compound & space group & case & theory & remark & result \\
\hline
CsW3Cl9 & P-3 & +1.6% (0001) biaxial strain & PBEsol & doubtful: the average over energy may be far from the value at the Fermi level itself, and can even change the other way & D(E) averaged from about 0.4 eV below to about 0.4 eV above EF 0.412 states/eV per atom \\
Co5Pd3SiGe3 & P3m1 & using the Co5Ni3SiGe3 cell parameters & PBE & - & D(E) averaged from about 0.4 eV below to about 0.4 eV above EF 0.679 states/eV per atom; DOS spin polarization near EF -12.19 %; largest atomic spin magnetic moment 0.484 Bohr magnetons \\
ordered Ta0.25Nb0.75O2 & Cmmm & -0.5% axial strain in the [001] direction & PBEsol & - & D(E) averaged from about 0.4 eV below to about 0.4 eV above EF 0.444 states/eV per atom; elastic strain energy 0.259 meV/atom; tension-positive uniaxial stress -1.252 GPa \\
AuInSn & Amm2 & - & PBEsol & - & D(E) averaged from about 0.4 eV below to about 0.4 eV above EF 0.375 states/eV per atom \\
Hf3V2S2Se8 & P3m1 & - & optB88-vdW & - & D(E) averaged from about 0.4 eV below to about 0.4 eV above EF 0.409 states/eV per atom; DOS spin polarization near EF 61.18 %; largest atomic spin magnetic moment 1.229 Bohr magnetons \\
Si8Ge7C & F-43m & - & GFN1-xTB (tight binding) & - & D(E) averaged from about 0.4 eV below to about 0.4 eV above EF 0.178 states/eV per atom \\
CrN (chromium nitride) & I4/mmm & +3.6% [100]/[001] shear strain & PBEsol & doubtful & D(E) averaged from about 0.4 eV below to about 0.4 eV above EF 0.651 states/eV per atom \\
Sr3NbRu2O9 & Cmmm & - & LDA & - & D(E) averaged from about 0.4 eV below to about 0.4 eV above EF 0.471 states/eV per atom; DOS spin polarization near EF -12.42 %; largest atomic spin magnetic moment 0.455 Bohr magnetons \\
GeBi2Ga2Te7 & P3m1 & at 3 GPa & r2SCAN+rVV10 & doubtful: the average over energy may be far from the value at the Fermi level itself, and can even change the other way & D(E) averaged from about 0.4 eV below to about 0.4 eV above EF 0.278 states/eV per atom \\
Ti4SiC & Imma & - & PBEsol & - & D(E) averaged from about 0.4 eV below to about 0.4 eV above EF 0.836 states/eV per atom \\
Mn9InGa2 & P-62m & +1% (0001) biaxial strain & PBEsol & doubtful & D(E) averaged from about 0.4 eV below to about 0.4 eV above EF 1.177 states/eV per atom; DOS spin polarization near EF -12.59 %; largest atomic spin magnetic moment 0.993 Bohr magnetons; elastic strain energy 2.635 meV/atom; direction-averaged in-plane stress σip (positive for tension) 3.609 GPa \\
WHfV2O8 & Cmmm & - & r2SCAN & - & D(E) averaged from about 0.4 eV below to about 0.4 eV above EF 0.390 states/eV per atom; DOS spin polarization near EF 93.37 %; largest atomic spin magnetic moment 1.591 Bohr magnetons \\
MnFe2PdNi8 & P4mm & - & r2SCAN & - & D(E) averaged from about 0.4 eV below to about 0.4 eV above EF 0.564 states/eV per atom; DOS spin polarization near EF -48.66 %; largest atomic spin magnetic moment 3.708 Bohr magnetons \\
ordered Ta0.5Nb0.5B & Cc & - & rSCAN & - & D(E) averaged from about 0.4 eV below to about 0.4 eV above EF 0.206 states/eV per atom \\
Ti7NiSi8 & Pm & -2.4% (001) biaxial strain & PBEsol & - & D(E) averaged from about 0.4 eV below to about 0.4 eV above EF 0.534 states/eV per atom; elastic strain energy 14.97 meV/atom; direction-averaged in-plane stress σip (positive for tension) -7.331 GPa \\
Nb4Cr4CN3 & Amm2 & +2.25% [100]/[010] shear strain & PBEsol & - & D(E) averaged from about 0.4 eV below to about 0.4 eV above EF 0.419 states/eV per atom; elastic strain energy 5.193 meV/atom; shear stress 6.665 GPa \\
Y3Pd4 & R-3 & +3% axial strain in the [0001] direction & LAK & - & D(E) averaged from about 0.4 eV below to about 0.4 eV above EF 0.498 states/eV per atom \\
W2Mo2SeTe7 & Pm & -1% (001) biaxial strain & r2SCAN & - & D(E) averaged from about 0.4 eV below to about 0.4 eV above EF 0.259 states/eV per atom \\
NbO2 (niobium dioxide) & C2/m & - & PBE & - & D(E) averaged from about 0.4 eV below to about 0.4 eV above EF 0.313 states/eV per atom \\
Ti3W3Al2C4 & P3m1 & - & PBEsol & - & D(E) averaged from about 0.4 eV below to about 0.4 eV above EF 0.392 states/eV per atom \\
Ti4FeS8 & C2/m & at 2.5 GPa & GFN1-xTB (tight binding) & doubtful: it relaxed to a cell whose proportions differ from the given one's by over 8% & D(E) averaged from about 0.4 eV below to about 0.4 eV above EF 1.780 states/eV per atom \\
LaMn2Li3 & P6/mmm & [1-100] axis strained by +2.4%, remaining dimensions unchanged & PBEsol & - & D(E) averaged from about 0.4 eV below to about 0.4 eV above EF 0.819 states/eV per atom; largest atomic spin magnetic moment 3.393 Bohr magnetons; elastic strain energy 1.852 meV/atom; tension-positive uniaxial stress 1.310 GPa \\
Ti3Nb3Al2C4 & P-3m1 & - & rev-vdW-DF2 & - & D(E) averaged from about 0.4 eV below to about 0.4 eV above EF 0.330 states/eV per atom \\
rocksalt gadolinium monosulfide & - & - & PBE & - & D(E) averaged from about 0.4 eV below to about 0.4 eV above EF 0.873 states/eV per atom; largest atomic spin magnetic moment 6.883 Bohr magnetons \\